Computed values

## Pd5PtAl2 (space group I4/mmm)
r²SCAN+rVV10 results
remark: doubtful: it includes the strain energy of another functional's geometry
formation energy referenced to the Pm-3m phases of Pt3Al and Pd3Al: -4.510 meV atom⁻¹